| Formula | Space group | Case | Method | Remark | Result |
|---|---|---|---|---|---|
| P21/c ZrO2 with 12.5% Y on the cation sublattice, 3.12% compensating vacancies on the O sublattice and sequential dopant filling of adjacent (010) cation planes (indexed in the polar cell) | - | Zr28Y4O62 supercell, cell shape and volume relaxed to zero stress | HSE06 on r²SCAN+rVV10 geometries | not checked against measurements | theoretical electronic band gap (counting any defect levels) 5.07 eV |
| CH2CHNH2 on (010)-oriented NiSi with a mixed Ni/Si terminating layer (crystal axes chosen so that b < a < c) | - | - | RPBE//rev-vdW-DF2 | the same calculation in rev-vdW-DF2 missed its lab check on binding energies | G_ads (harmonic), 10 Pa, 200 °C 0.14 eV; G_ads (harmonic), 10 Pa, 300 °C 0.44 eV; G_ads (harmonic), 10 Pa, 400 °C 0.74 eV |
| H-covered In0.5Ga0.5P(001)-2×2 | - | band of the antisymmetric P-H stretch of PH2 bonded to P (one mode per cell) at the reacting site after the step PH3(g) + H* → PH2* + H2(g) (at a surface P atom; with one H on each dimer), cell area 1.3 nm² | r²SCAN+rVV10 | not checked against measurements; the product may have lower forms | surface-normal component of the infrared intensity per cell 0.3 km/mol |
| the reaction SiH2OC(CH3)(CHC(CH3)(O))* → SiHOC(CH3)(CHC(CH3)(O))* + H* on Ru(0001) | - | - | r²SCAN+rVV10//rev-vdW-DF2 | the same calculation in rev-vdW-DF2 missed its lab check | activation barrier relative to the adsorbed reactant 0.09 eV |
| hexagonal MoP | P-6m2 | suspended 1.56 nm diameter [0001]-oriented nanowire, Mo21P21 per period, 42 atoms in total | RPBE on rescaled r²SCAN geometries | not checked against measurements | energy per atom relative to the bulk crystal at 0 K 0.475 eV per atom; surface excess energy based on nominal area at 0 K 2.03 J/m² |
| amorphous SiO2 with 4.1 OH per nm² | - | reaction O-H* + CCTBA → O-Co2(CO)6(C6H10·H)* (CCTBA = dicobalt hexacarbonyl tert-butylacetylene), 1.45 nm² cell | r²SCAN+rVV10 | this method missed its lab check on barriers; one patch of a glass that a learned potential made; the adsorbed and transition states count from slightly different forms of the surface; the reference surface relaxed to a lower form; the slab has a lower form | ETS − EIS, with the adsorbed state as initial state (IS) 1.46 eV |
| single Ru atom adsorbed on Os(0001) | - | - | PBEsol | the same calculation in r2SCAN+rVV10 missed its lab check on metal adatoms; functionals disagree on its spin | adatom adsorption energy E_ads (gas-phase atom as zero, negative if bound) -6.595 eV |
| amorphous InGaZnO4 | - | O atom (neighbours Ga at 1.90 Å (which has 4 O), In at 2.13 Å (5 O), In at 2.14 Å (5 O); 2.67 Å from the defect) at an O vacancy (charge 0; the missing O was bonded to 1 In, 1 Ga and 1 Zn; nearest metals In at 1.8 Å, Zn at 1.9 Å, Ga at 2.3 Å, In at 2.9 Å and In at 3.5 Å) | r²SCAN ΔSCF | not checked against measurements; a learned potential made the glass | ΔBE(O 1s) relative to the O mean in the defect-free film 0.29 eV |
| amorphous mixed oxide of indium, gallium and zinc in the atomic proportions 1:1:2 | - | Ga atom (bonded to 4 O at 1.82 to 1.90 Å), defect-free, melt-quenched sample 2 | HSE06 on r²SCAN geometries | such values missed their lab check; a learned potential made the glass | nuclear quadrupole coupling constant C_Q of ⁷¹Ga 23.6 MHz |
| IrF6 on Al/Ir(111) at an Al precoverage of 11.6 atoms/nm² | - | surface cell area 1.03 nm² | optB88-vdW//rev-vdW-DF2 | the same calculation in rev-vdW-DF2 missed its lab check on clean surfaces; the surface itself rearranges; an adsorbed state may be short-lived; it may split as it lands; the search may have missed a lower arrangement of the layer; it binds differently on the clean surface | ΔE_ads relative to the clean surface (positive = weaker adsorption) -4.71 eV |
| the aqueous cleavage of the Si-C bond of Si(OH)3-C(SiH3)3 (a cluster model of SiC or SiCO) by acid hydrolysis with H3O⁺ | - | 3 further explicit waters, etchant at 1 mol/L, associative path | B3LYP-D4/C-PCM | this method missed its lab check; probably too high, as the hydronium must stay beside the bond | Gibbs free energy increase at 25 °C between the two points that define the ωB97M-V barrier 184.3 kJ mol⁻¹ |
| polar orthorhombic (Pca21) ZrO2 with Al on 6.25% of the cation sites and compensating vacancies on 1.56% of the O sites | - | (111) film at +2% biaxial strain, one quasi-random Zr30Al2O63 cell, single domain, axis 1 the long one and 3 along the polarization as counted from fluorite | PBEsol | not checked against measurements; functionals disagree widely | piezoelectric constant e33 -1.92 C m⁻² |
| gas-phase dissociative electron attachment e⁻ + AlBr3(PMe3) → AlBr3⁻ + PMe3 | - | - | B2GP-PLYP-D3(BJ)//ωB97X-D3(BJ) | not checked against measurements | thermochemical threshold at 0 K 0.19 eV |
| anatase TiO2 with 1 Zr for Ti in 8 formula units | - | (001) film at 0% biaxial strain, space group P-42m | r²SCAN+rVV10 | not checked against measurements | theoretical electronic band gap 2.54 eV |
| orthorhombic HfO2 | Pca2_1 | hydrogen in an interstitial position (H_{i}), charge 0, spin 1/2, about C1 symmetry, nucleus: O with 4 Hf at 2.11 to 2.27 Å, 2.62 Å from the atom with the most spin | HSE06 | this charge is never the stable one; the electron may be partly the host's own | ¹⁷O principal hyperfine coupling constant (smallest in magnitude) -14.5 MHz; intermediate-magnitude principal value of the ¹⁷O hyperfine tensor -14.7 MHz; oxygen-17 hyperfine interaction tensor eigenvalue farthest from zero -40.2 MHz; core-polarization contribution to the ¹⁷O isotropic hyperfine coupling constant 6.22 MHz |
| amorphous Ta2O5 with 4.7 OH per 100 Å² of surface | - | reaction O-[C3H9Si]* + MoO2Cl2 → O-MoOCl2(O[C3H9Si])* at a full inhibitor layer of (dimethylamino)trimethylsilane (bound by SiMe3(NMe2) + H* → SiC3H9* + C2H7N; 3.9 per nm²), less one molecule per cell,, 1.27 nm² supercell, gas pressure 10 Pa | transition-state theory on HSE06-D3(BJ)//r²SCAN+rVV10 | not checked against measurements; one patch of a glass that a learned potential made; the slab has a lower form; with estimated vibrations | lg(k/s⁻¹) for the reaction starting from the adsorbed state, 400 °C -3.0 |